Computed values

Q: What does PBEsol on r2SCAN+rVV10 geometries give for a freestanding (110)-oriented rutile TiO₂ (P42/mnm) film 6 cation layers thick (2×1 cell, bare, 1 La_Ti + 1 H_i per 38 Å² cell, dopants in the second cation layer) (remark: not checked against measurements)?
A: The solution energy (taking up hexagonal La2O3 and H2O and giving off rutile TiO2) is 0.730 eV per La and the change on doping in the vacuum-level step (face near the dopants minus far face) is 0.51 eV.